{"formula": "low-density amorphous InGaZnO4 (4.75 g/cm³)", "case": "O atom (bonded to 2 In and 1 Zn; 3.01 Å from the defect) at an O vacancy holding one H (charge +1; as H on metal; the missing O was bonded to 2 In and 1 Ga; nearest metals Ga at 1.9 Å, In at 2.1 Å, In at 2.5 Å, Ga at 3.3 Å and In at 3.7 Å)", "xc": "r2SCAN meta-GGA", "remark": "not checked against measurements; a learned potential made the glass; without the cell's charged background, about 0.2 eV higher per unit of positive charge; with the core hole its sign may differ", "O 1s BE shift (initial state only) vs. mean O BE of the defect-free film [eV]": 0.20, "change in the atom's initial-state O 1s binding energy on introducing the defect [eV]": 0.43}
{"formula": "amorphous multicomponent oxide with In, Ga and Zn cations in a mole ratio of 4:2:3", "case": "O atom (bonded to 2 In and 1 Ga; 2.91 Å from the defect) at interstitial H (charge -1; as a hydroxyl; nearest metals Zn at 2.4 Å, Zn at 2.6 Å, Ga at 2.7 Å, In at 2.8 Å and In at 2.8 Å)", "xc": "r2SCAN meta-GGA", "remark": "not checked against measurements; a learned potential made the glass; metals trap two of the electrons, and in HSE06 such forms are almost never as stable as charge +1; without the cell's charged background, about 0.2 eV higher per unit of positive charge; with the core hole its sign may differ", "O 1s BE shift (initial state only) vs. mean O BE of the defect-free film [eV]": -0.54, "change in the atom's initial-state O 1s binding energy on introducing the defect [eV]": -0.24}
{"formula": "Ga2O3 in the amorphous phase", "case": "O atom (bonded to 3 Ga; 2.41 Å from the defect) at interstitial H (charge -1; as H on metal; nearest metals Ga at 1.6 Å, Ga at 2.3 Å, Ga at 2.6 Å, Ga at 2.7 Å and Ga at 3.1 Å)", "xc": "r2SCAN meta-GGA", "remark": "not checked against measurements; a learned potential made the glass; usually not the lowest form at this charge; includes a lasting rearrangement of the glass; without the cell's charged background, about 0.2 eV higher per unit of positive charge; with the core hole its sign may differ", "O 1s BE shift (initial state only) vs. mean O BE of the defect-free film [eV]": 0.35, "change in the atom's initial-state O 1s binding energy on introducing the defect [eV]": 0.10}
{"formula": "amorphous multicomponent oxide with In, Ga and Zn cations in a mole ratio of 1:1:2", "case": "O atom (bonded to 1 In, 1 Ga and 2 Zn; 2.98 Å from the defect) at interstitial H (charge -1; as H on metal; nearest metals Ga at 1.6 Å, Zn at 2.1 Å, Zn at 3.0 Å, In at 3.2 Å and Zn at 3.3 Å)", "xc": "r2SCAN meta-GGA", "remark": "not checked against measurements; a learned potential made the glass; usually not the lowest form at this charge; includes a lasting rearrangement of the glass; without the cell's charged background, about 0.2 eV higher per unit of positive charge; with the core hole its sign may differ", "O 1s BE shift (initial state only) vs. mean O BE of the defect-free film [eV]": 0.15, "change in the atom's initial-state O 1s binding energy on introducing the defect [eV]": -0.11}
{"formula": "amorphous In-Zn oxide (In:Zn = 1:5)", "case": "O atom (bonded to 4 Zn; 2.95 Å from the defect) at an O vacancy holding one H (charge +1; as H on metal; the missing O was bonded to 1 In and 3 Zn; nearest metals Zn at 1.9 Å, Zn at 2.0 Å, In at 2.4 Å, Zn at 2.8 Å and Zn at 3.1 Å)", "xc": "r2SCAN meta-GGA", "remark": "not checked against measurements; a learned potential made the glass; without the cell's charged background, about 0.2 eV higher per unit of positive charge; with the core hole its sign may differ", "O 1s BE shift (initial state only) vs. mean O BE of the defect-free film [eV]": -0.13, "change in the atom's initial-state O 1s binding energy on introducing the defect [eV]": 0.13}
{"formula": "amorphous multicomponent oxide with In, Ga and Zn cations in a mole ratio of 1:3:2", "case": "O atom (bonded to 1 Ga and 3 Zn; to 1 In, 1 Ga and 2 Zn without the defect; 3.82 Å from the defect) at interstitial H (charge +1; as a hydroxyl; nearest metals Ga at 2.5 Å, Zn at 2.7 Å, In at 2.8 Å, Ga at 3.4 Å and Ga at 3.4 Å)", "xc": "r2SCAN meta-GGA", "remark": "not checked against measurements; a learned potential made the glass; without the cell's charged background, about 0.2 eV higher per unit of positive charge; with the core hole its sign may differ", "O 1s BE shift (initial state only) vs. mean O BE of the defect-free film [eV]": 0.13, "change in the atom's initial-state O 1s binding energy on introducing the defect [eV]": 0.34}
{"formula": "amorphous In-Ga-Zn oxide (In:Ga:Zn = 10:1:1)", "case": "O atom (bonded to 3 In and 1 Zn; 2.86 Å from the defect) at an O vacancy holding two H (charge +2; as one H on metal and a hydroxyl; the missing O was bonded to 3 In and 1 Zn; nearest metals In at 1.9 Å, In at 2.3 Å, Zn at 2.6 Å, In at 2.8 Å and In at 3.4 Å)", "xc": "r2SCAN meta-GGA", "remark": "not checked against measurements; a learned potential made the glass; without the cell's charged background, about 0.2 eV higher per unit of positive charge; with the core hole its sign may differ", "O 1s BE shift (initial state only) vs. mean O BE of the defect-free film [eV]": -0.02, "change in the atom's initial-state O 1s binding energy on introducing the defect [eV]": 0.26}
{"formula": "amorphous multicomponent oxide with In, Ga and Zn cations in a mole ratio of 3:2:1", "case": "O atom (bonded to 3 In and 1 Zn; 3.03 Å from the defect) at an O vacancy holding one H (charge -1; as H on metal; the missing O was bonded to 2 In and 2 Ga; nearest metals In at 2.0 Å, In at 2.3 Å, Ga at 2.3 Å, Ga at 2.3 Å and In at 2.9 Å)", "xc": "r2SCAN meta-GGA", "remark": "not checked against measurements; a learned potential made the glass; it may ionize in a larger cell; metals trap two of the electrons, and in HSE06 such forms are almost never as stable as charge +1; without the cell's charged background, about 0.2 eV higher per unit of positive charge; with the core hole its sign may differ", "O 1s BE shift (initial state only) vs. mean O BE of the defect-free film [eV]": 0.23, "change in the atom's initial-state O 1s binding energy on introducing the defect [eV]": 0.09}
{"formula": "amorphous In-Zn oxide (In:Zn = 1:3)", "case": "O atom (bonded to 3 In and 2 Zn; to 2 In and 2 Zn without the defect; 2.93 Å from the defect) at an O vacancy (charge 0; the missing O was bonded to 1 In and 3 Zn; nearest metals Zn at 1.4 Å, Zn at 1.8 Å, In at 2.0 Å, Zn at 2.5 Å and Zn at 3.1 Å)", "xc": "r2SCAN meta-GGA", "remark": "not checked against measurements; a learned potential made the glass; the structure isn't a minimum in HSE06; with the core hole its sign may differ", "O 1s BE shift (initial state only) vs. mean O BE of the defect-free film [eV]": -0.01, "change in the atom's initial-state O 1s binding energy on introducing the defect [eV]": 0.10}
{"formula": "amorphous multicomponent oxide with In, Ga and Zn cations in a mole ratio of 5:1:6", "case": "O atom (bonded to 3 In and 1 Ga; 3.90 Å from the defect) at interstitial H (charge +1; as a hydroxyl; nearest metals Zn at 2.4 Å, Zn at 2.5 Å, In at 2.5 Å, Zn at 2.5 Å and Ga at 2.6 Å)", "xc": "r2SCAN meta-GGA", "remark": "not checked against measurements; a learned potential made the glass; without the cell's charged background, about 0.2 eV higher per unit of positive charge; with the core hole its sign may differ", "O 1s BE shift (initial state only) vs. mean O BE of the defect-free film [eV]": 0.52, "change in the atom's initial-state O 1s binding energy on introducing the defect [eV]": 0.08}
{"formula": "amorphous InGaO_x (In/Ga = 1/1)", "case": "O atom (bonded to 2 In and 2 Ga; to 2 In and 1 Ga without the defect; 3.44 Å from the defect) at an O vacancy holding one H (charge -1; as H on metal; the missing O was bonded to 1 In and 2 Ga; nearest metals In at 1.5 Å, Ga at 1.7 Å, Ga at 2.7 Å, Ga at 3.5 Å and In at 3.7 Å)", "xc": "r2SCAN meta-GGA", "remark": "not checked against measurements; a learned potential made the glass; metals trap two of the electrons, and in HSE06 such forms are almost never as stable as charge +1; without the cell's charged background, about 0.2 eV higher per unit of positive charge; with the core hole its sign may differ", "O 1s BE shift (initial state only) vs. mean O BE of the defect-free film [eV]": 0.06, "change in the atom's initial-state O 1s binding energy on introducing the defect [eV]": -0.09}
{"formula": "amorphous multicomponent oxide with In, Ga and Zn cations in a mole ratio of 2:1:1", "case": "O atom (bonded to 1 In, 2 Ga and 1 Zn; 3.09 Å from the defect) at interstitial H (charge +1; as a hydroxyl; nearest metals Zn at 2.3 Å, Zn at 2.3 Å, In at 2.6 Å, Ga at 2.8 Å and In at 3.0 Å)", "xc": "r2SCAN meta-GGA", "remark": "not checked against measurements; a learned potential made the glass; without the cell's charged background, about 0.2 eV higher per unit of positive charge; with the core hole its sign may differ", "O 1s BE shift (initial state only) vs. mean O BE of the defect-free film [eV]": 0.59, "change in the atom's initial-state O 1s binding energy on introducing the defect [eV]": -0.10}